crystal, space group, case, method, remark, result
transition state for gas-phase ligand exchange between RhF₆ and In(CH₃)₃ to give Rh(CH₃)F₅ and In(CH₃)₂F, -, "quartet path, step 2 of 2", ωB97X-D3(BJ), -, r(In–F) for the bond made in the reaction 2.02 angstrom; In-F Mayer bond order (bond formed by the reaction) 0.58
non-crystalline SiOCN with 11 atom % H (represented by Si₄₀O₄₀N₁₈C₁₀H₁₄), -, "reaction Si-C + CH3OH → Si-OCH3 + H-C of one molecule with one Si-C bond, for one 1.98 Å Si–C bond giving a low transition state and a low product, where the attacked Si has 2 O, 1 N and 1 C nearest neighbours and the leaving C has 2 H and 2 Si at 97°, 109° and 140° to the bond", PBE0-D3(BJ) on r2SCAN+rVV10 geometries, the glass is a bond-switching model, calculated band gap Eg at Γ of the pristine host (no molecule present) 6.46 eV; calculated zone-center band gap of the supercell with the intact molecule next to the reaction site 6.50 eV; calculated transition-state band gap at Γ 5.98 eV; calculated Γ-point band gap of the product supercell 6.56 eV
clean GaAs(110), -, "surface Ga atom (bonded to 3 As, and to O of the adsorbate; 0.3 Å below the adsorbate-free surface's top heavy atom) beside the adsorbed product of the step MeOH → OMe* + H* (MeOH dissociates at a bond to H), coverage 0.74 × 10¹⁴ cm⁻²", r2SCAN on r2SCAN+rVV10 geometries, the product may have lower forms, Ga Bader charge (ground state) 1.06 e; Bader charge of Ga with the core hole (hole charge included) 1.09 e
amorphous SiO2 with 4.1 OH per nm², -, "band of the antisymmetric deformation of CH3 bonded to C (mixed with the scissor of CH2 bonded to C and N; 5 modes per cell) at the reacting site after the step O-H* + SiMe3(NEt2) → O-SiMe2(NEt2)* + CH4, 1.5 nm² cell", r2SCAN+rVV10, "one small patch, and a learned potential made the glass; the product may have lower forms", proportion of the band due to the named motion 66 %
alpha-Al2O3, R-3c, "C on O's site next to Ga on Al's site, charge +3, C1 symmetry", HSE06 at r2SCAN's lattice, -, average distance between the defect C atom and 2 neighboring O atoms 1.405 angstrom
monolayer boron phosphide on a polar monolayer of α-In2Se3-type Ga2S3, -, "2×2 on √3×√3 cells, rotated by 30°, the polar layer strained to fit, the polar layer's dipole towards boron phosphide, which lies on its fourfold side", HSE06 on r2SCAN+rVV10 geometries, not checked against measurements, "valence band maximum relative to the vacuum above, at K in the supercell's folded zone -5.452 eV; layer-projected weight of the valence band maximum (VBM) on layer 1 from the bottom 2 %; layer-projected weight of the valence band maximum (VBM) on layer 2 from the bottom 98 %; conduction band minimum relative to the vacuum above (at K in the supercell's folded zone) -4.119 eV; CBM weight on layer 1 from the bottom 2 %; CBM weight on layer 2 from the bottom 98 %"
bulk YF3, Pnma, etch reaction YF3(s) + 2 CH3OH(g) → YF(OCH3)2(g) + 2 HF(g), RPBE//r2SCAN+rVV10, only r2SCAN+rVV10 has a lab check's verdict, overall reaction energy per atom removed 3.83 eV
pristine Al(110) after an uptake of 1.1 Cl atoms nm⁻², -, "recoil ejection of AlCl from the surface, kick along the outward normal to the group fragment of 1 Al and 1 Cl as a whole, which has 7 Al-Al bonds to the surface and whose Al lies 2.15 Å below the highest atom, 0.90 nm² cell at 0 K", r2SCAN, -, average Al–Al bond distance to the substrate before the kick 2.83 angstrom; Al-Cl bond length within the group before the kick 2.15 angstrom; Q_Bader(group) before recoil -0.11 e; net atomic charge from Bader analysis of the Al atom about to be kicked 0.72 e; average Bader charge on the bonded Al neighbours prior to recoil 0.04 e
SiHI* → SiI* + H* on the Mo/Si-terminated (110) surface of tetragonal MoSi₂, -, -, r2SCAN+rVV10//rev-vdW-DF2, "the same calculation in rev-vdW-DF2 missed its lab check; only an estimate, as no saddle converged; further bonds break past the saddle", forward activation barrier from the adsorbed reactant 0.04 eV
antimony substituted into the Σ9 (221)[1-10] symmetric tilt grain boundary of fcc copper, -, "1 Sb atom per 0.39 nm² of GB, loaded normal to the GB at 0 K, lateral dimensions fixed, 80-site bicrystal, minimum width 5.1 Å, GB spacing 12 Å, strain relative to the clean bicrystal length, tension positive", RPBE, not fully relaxed, normal stress at 21% strain 6.8 GPa
OH-terminated bixbyite In₂O₃(111) with a bridging OH density of 3.4 nm⁻², -, "N atom (in C9H17N2Zr; bonded to 2 C and Zr) of the adsorbed product of the step O-H* + ZrCp(NMe2)3 → O-Zr(C5H5)(NMe2)2* + HNMe2, coverage 0.56 × 10¹⁴ cm⁻²", PBEsol ΔSCF on r2SCAN+rVV10 geometries, not checked against measurements; the product may have lower forms, "core-electron binding-energy shift, N 1s, relative to N bonded to 2 C and Zr in ZrCp(NMe2)3 gas, averaged over 3 such sites -0.28 eV"
all-amorphous Al₂O₃-on-InGaZnO₄ stack, -, added F atom (bonded to 2 Al at 1.76 to 1.98 Å with an angle of 113°; 4.2 Å into the amorphous Al2O3 from the interface) at an O vacancy with added 2 F (charge 0; 5.6 Å into the amorphous Al2O3 from the interface) in a stack, HSE06 ΔSCF, atoms' shifts narrowly missed their lab check; one small model of the interface, "core-level F 1s binding energy (on a scale that puts the mean O 1s line of the amorphous Al2O3 at 531 eV, calibrated to one measured line of each element) 685.89 eV"
a-GaZnO (Ga:Zn = 1:1), -, "Ga atom (bonded to 4 O; 3.72 Å from the defect) at an O vacancy holding two H (charge 0; as two H on metals; the missing O was bonded to 2 Ga and 1 Zn; nearest metals Ga at 1.8 Å, Zn at 2.0 Å, Zn at 3.0 Å, Zn at 3.1 Å and Ga at 3.2 Å)", r2SCAN, such values missed their lab check; a learned potential made the glass; includes a lasting rearrangement of the glass, C_Q(⁷¹Ga) -15.9 MHz; quadrupole asymmetry parameter η 0.53
reaction Rh(acac)(cod)* + O* → Rh(cyclo[CH2CH2CHCHCH2CHCHCH])(acac)* + OH* on Rh(211) precovered with 7.9 O per nm², -, "1.78 nm² cell, acac: acetylacetonate, cod: 1,5-cyclooctadiene", harmonic transition-state theory on r2SCAN+rVV10//rev-vdW-DF2, "the same calculation in rev-vdW-DF2 missed its lab check on clean surfaces' barriers; the surface itself rearranges; the layer rearranges into a higher form than its reference, and a lower one may exist; the slab's lower magnetic state isn't used; may be too fast, as any rise to the separated fragments isn't counted", base-10 logarithm of the per-site forward rate constant in s⁻¹ at 200 °C and unit coverages -6.3; base-10 logarithm of the per-site forward rate constant in s⁻¹ at 300 °C and unit coverages -2.9; base-10 logarithm of the per-site forward rate constant in s⁻¹ at 400 °C and unit coverages -0.4
tetragonal rutile SnO₂, -, "pair made of aluminum on the tin site and indium on the tin site (AlSn–InSn), charge -1, spin 1/2, about Cs symmetry, nucleus: O with 1 Al at 1.95 Å and 2 Sn at 2.05 to 2.06 Å, 2.68 Å from the atom with the most spin, mean of 2 alike", r2SCAN on HSE06 geometries, in a test radical the isotropic part was over 25% off the all-electron value, isotropic hyperfine interaction with the oxygen-17 nucleus -6.55 MHz; anisotropic part b of the ¹⁷O hyperfine interaction (A∥ = a_iso + 2b) -8.39 MHz
amorphous In-Ga-Zn oxide (In:Ga:Zn = 4:1:1), -, "O atom (bonded to 3 In; 3.22 Å from the defect) at an O vacancy (charge 0; the missing O was bonded to 4 In; nearest metals In at 2.0 Å, In at 2.1 Å, In at 2.5 Å, In at 2.7 Å and Ga at 3.4 Å)", r2SCAN, not checked against measurements; a learned potential made the glass; with the core hole its sign may differ, "initial-state chemical shift of the O 1s binding energy from its mean in the defect-free film 0.02 eV; O 1s binding energy shift in the initial-state approximation, relative to the same atom without the defect 0.06 eV"
SiF* → F* + Si* step on HfSi(210) terminated by Si (axes b < c < a), -, -, r2SCAN+rVV10//rev-vdW-DF2, not checked against measurements, "reaction energy relative to isolated adsorbed species, without coadsorbate interactions -0.72 eV"
monoclinic HfO2, P21/c, "Tc on Hf's site, charge -2, spin 1/2, about C1 symmetry, nucleus: Tc with 6 O at 2.07 to 2.33 Å, part of the defect and with the most spin", r2SCAN on HSE06 geometries, "transition-metal guests' couplings missed their lab check; the orbital term is left out, and may be large", A_iso(⁹⁹Tc) -429 MHz; technetium-99 anisotropic hyperfine coupling b (A∥ = a + 2b) 68.5 MHz
a-InGaO (In:Ga = 2:1), -, "O atom (bonded to 3 In and 1 Ga; to 2 In and 1 Ga without the defect; 3.33 Å from the defect) at an O vacancy holding one H (charge -1; as H on metal; the missing O was bonded to 3 In and 1 Ga; nearest metals In at 1.9 Å, Ga at 2.1 Å, In at 2.1 Å, In at 2.6 Å and In at 3.3 Å)", r2SCAN, "such values missed their lab check; a learned potential made the glass; the structure isn't a minimum in HSE06; it may ionize in a larger cell; metals trap two of the electrons, and in HSE06 such forms are almost never as stable as charge +1", oxygen-17 quadrupolar coupling C_Q 3.61 MHz; quadrupole asymmetry parameter η 0.59
1L-MoS₂, -, "one impact of a neutral 50 eV Ar atom, projectile launched 75° from the normal, aimed to miss one top-layer sulfur atom by 1.74 Å and another by 1.81 Å, 0 K substrate, taken when the projectile feels the strongest force", r2SCAN+rVV10 on r2SCAN geometries, "not checked against measurements; one trajectory, not a mean", potential energy referenced to the undisturbed surface and a distant projectile 3.94 eV
3C-SiC, F-43m, "copper on the silicon site (CuSi), 3C polytype, charge +1, spin 1, about C3v symmetry, nucleus: Cu with 4 C at 2.00 to 2.03 Å, part of the defect and with the most spin", PBEsol on HSE06 geometries, "transition-metal guests' couplings missed their lab check; the orbital term is left out, and may be large", dipolar ⁶³Cu hyperfine coupling A_dip (A∥ = A_iso + 2A_dip) -45.7 MHz
"clean Si(001)-2×1, strained by −3.0% in its plane", -, "reaction N (adatom) + Si (top layer) → N (top layer) + Si (adatom) (incorporation of an adatom), 2.22 nm² cell", r2SCAN+rVV10, not checked against measurements, "incorporation energy E_inc, negative for favourable incorporation -0.94 eV"
a-InGaZnO (In:Ga:Zn = 1:4:1), -, "Ga atom (bonded to 4 O; 3.99 Å from the defect) at an O vacancy (charge 0; the missing O was bonded to 1 In, 1 Ga and 1 Zn; nearest metals Ga at 1.5 Å, In at 1.6 Å, Zn at 2.2 Å, Ga at 3.3 Å and Ga at 3.6 Å)", HSE06 on r2SCAN geometries, such values missed their lab check; a learned potential made the glass, C_Q(⁷¹Ga) -15.2 MHz
amorphous PtAl2, -, melt-quenched, LDA on PBEsol geometries, a learned potential made the glass, D(EF) 0.28 states/(eV atom); energy above the Fm-3m crystal 0.173 eV/atom